ZrTiAs2Te2(100) slab (space group Imm2), 3.6 Å film / LDA / ionisation energy: 4.59 eV
α-sodium monouranate(100) slab, 14.2 Å film / HISS+SOC / ionisation energy: 7.22 eV